H_O in low-density a-InGaZnO4 (4.75 g/cm³), 23 potential electron traps sampled, Fermi level at the conduction band bottom by HSE06 (relaxed in HSE06) (remark: a learned potential made the glass; not checked against measurements) => proportion of sites with equilibrium charge state +1 78 %, proportion of sites with equilibrium charge state -1 17 %, proportion of sites with equilibrium charge state 0 4 %